interstitial F at the (10 -6 -4 1)/(8 -6 -2 -9) asymmetric grain boundary (70°) of hcp Ru, MLIP stability rank 42/79 (rank 1 most stable), solute coverage 0.99 atoms/nm²; r2SCAN + Landauer transport (remark: this method missed its lab check on pure metals' clean boundaries; it moved off that site as it relaxed); change in specific resistance relative to the clean grain boundary 0.156 fΩ m²; RA product 0.915 fΩ m²; average probability that an electron coming from the (10 -6 -4 1) grain is reflected 56.5 %; average probability that an electron coming from the (8 -6 -2 -9) grain is reflected 61.7 %; specific Landauer conductance (per unit area) 0.6455 ×10¹⁵ S/m²